| crystal | space group | case | functional | heat of formation [eV per atom] |
|---|---|---|---|---|
| Na3LuSb2 | Ibam | - | r²SCAN | -0.71 |
| Zr3Ti3B2S4 | P-6m2 | - | r²SCAN | -1.44 |
| Ba2ZnBr4F2 | Pm | - | r²SCAN | -2.58 |
| Th3CoNi2In3 | P-62m | no spin | r²SCAN | -0.43 |
| BeSiO3 | C2221 | - | r²SCAN0 | -2.93 |
| Li2ZrN2 | P-3m1 | - | GGA-PBE | -1.14 |
| ThPSe | P21/c | - | r²SCAN+rVV10 | -1.70 |
| Ba2CoO3I | Pmc2_1 | - | r²SCAN+U+rVV10 | -2.17 |
| Ag3TaS4 | Pmn2_1 | - | r²SCAN+rVV10 | -0.54 |
| K2PtAs2 | Pbca | - | r²SCAN | -0.56 |
| Pd3F10 | C2/m | - | r²SCAN | -1.39 |
| CuCoMnF6 | C2 | - | r²SCAN+U | -2.33 |